With r2SCAN+rVV10, we obtain for tricarbonyl(1,3-cyclohexadiene)ruthenium adsorbed on amorphous SiO2 with 4.1 OH per nm² (intact molecule, surface coverage 0.69 nm^-2) (remark: this method missed its lab check; one small patch, and a learned potential made the glass; the surface is metastable, as it has a lower form) an adsorption energy, defined as E(adsorbate/surface) − E(surface) − E(free adsorbate) of -0.96 eV. With HSE06-D3//r2SCAN+rVV10, we obtain for HfCl4 on NH2/H-terminated Si(100)-(2×1), one of each per dimer, with the NH2 groups all on one side of the dimer row (intact molecule, surface coverage 0.85 nm^-2) (remark: not checked against measurements) an adsorption energy, defined as E(adsorbate/surface) − E(surface) − E(free adsorbate) of -2.00 eV. With RPBE-D3//r2SCAN+rVV10, we obtain for PhSH adsorbed on β-Si3N4(0001) with 6.0 NH2 and 6.0 NH per nm² (intact molecule, surface coverage 0.67 nm^-2) (remark: not checked against measurements) an adsorption energy, defined as E(adsorbate/surface) − E(surface) − E(free adsorbate) of -0.60 eV. Calculations on cyclo-C(CH2CH3)CH2CH2CHCHCH adsorbed on Mo(321) with optB88-vdW//rev-vdW-DF2 (remark: the same calculation in rev-vdW-DF2 missed its lab check) yield an energy of adsorption (negative = exothermic) of -2.84 eV and a formation energy relative to CH4(g) and H2(g) of 4.74 eV. Calculations on RuCpEt(CO)2 adsorbed on TiN(111), with a full layer of NH in the places of the next N (intact molecule, surface coverage 1.08 nm^-2) with r2SCAN+rVV10 (remark: not checked against measurements; an idealized termination) yield an adsorption energy, defined as E(adsorbate/surface) − E(surface) − E(free adsorbate) of -0.74 eV. With r2SCAN+rVV10, we obtain for CF3COOH on Ru(0001) bearing a (2×2) quarter layer of O at hcp sites (intact molecule, surface coverage 0.99 nm^-2) (remark: not checked against measurements) an adsorption energy, defined as E(adsorbate/surface) − E(surface) − E(free adsorbate) of -1.31 eV. With RPA+rSE@PBEsol//r2SCAN+rVV10, we obtain for EtOH adsorbed on hydroxylated monoclinic HfO2(001), with 7.6 bridging OH per nm² (intact molecule, surface coverage 0.95 nm^-2) (remark: not checked against measurements) an adsorption energy, defined as E(adsorbate/surface) − E(surface) − E(free adsorbate) of -1.23 eV. Calculations on BCl3 adsorbed on hydroxylated α-Al2O3(0001), with 15.3 bridging OH per nm² (coverage 0.73 per nm², intact) with RPA@PBEsol//r2SCAN+rVV10 (remark: not checked against measurements; a bond of the surface opens) yield an adsorption energy, defined as E(adsorbate/surface) − E(surface) − E(free adsorbate) of -1.22 eV. Calculations on SiF2 adsorbed on Ni-terminated δ-Ni2Si(100) (axes b < a < c) with RPBE//rev-vdW-DF2 (remark: the same calculation in rev-vdW-DF2 missed its lab check) yield an energy of adsorption (negative = exothermic) of -1.76 eV and a reaction energy to form it from the gases HF, SiH4 and H2 of -2.65 eV. With ωB97M-V//r2SCAN+rVV10, we obtain for atomic O adsorbed on hydroxylated monoclinic ZrO2(-111), with 4.5 bridging OH per nm² (coverage 0.75 per nm²) (remark: not checked against measurements; a bond of the surface opens) an adsorption energy, defined as E(adsorbate/surface) − E(surface) − E(free adsorbate) of -2.52 eV and an adsorption energy using one-half the total energy of free O2 as the zero of 0.16 eV. Calculations on GeCl4 adsorbed on a bare NiAl(110) slab (intact molecule, surface coverage 1.08 nm^-2) with r2SCAN+rVV10 (remark: this method missed its lab check; at best metastable, as a reacted form is lower in r2SCAN+rVV10) yield an adsorption energy, defined as E(adsorbate/surface) − E(surface) − E(free adsorbate) of -0.40 eV. Calculations on 3-hexyne adsorbed on hydroxylated anatase TiO2(001), with 4.7 terminal OH per nm² (intact molecule, surface coverage 0.78 nm^-2) with rev-vdW-DF2//r2SCAN+rVV10 (remark: not checked against measurements; the real surface's reconstruction is left out) yield an adsorption energy, defined as E(adsorbate/surface) − E(surface) − E(free adsorbate) of -0.66 eV.